| compound | case | functional | result |
|---|---|---|---|
| transition state of the gas-phase protolysis MoHCp(CO)3 + HI → MoHI(CO)3 + CpH | on the singlet surface | ωB97X-D3(BJ) | Mo···C separation in the bond undergoing cleavage 2.26 angstrom; MBO of the breaking Mo–C bond 1.97; H···I separation in the bond undergoing cleavage 2.38 angstrom; MBO of the breaking H–I bond 0.27; length of the developing molybdenum–iodine bond 3.83 angstrom; Mayer bond order (MBO) of the Mo–I bond being formed 0.18 |
| transition state of the gas-phase ligand exchange Mo(CH2CHCH2)Cp(CO)2 + Al(CH3)2Cl → MoCpCl(CO)2 + Al(CH2CHCH2)(CH3)2 | step 1 of the 2-step singlet mechanism | ωB97X-D3(BJ) | Mo-C bond length (bond that breaks during the reaction) 2.25 angstrom; Mayer bond index of the Mo-C bond that the reaction cleaves 1.07; Al-Cl bond length (bond that breaks during the reaction) 2.16 angstrom; Mayer bond index of the Al-Cl bond that the reaction cleaves 0.96; d(Mo–Cl) for the bond formed by the reaction 3.33 angstrom; bond order (Mayer) of the Mo–Cl bond formed on going from reactants to products 0.12 |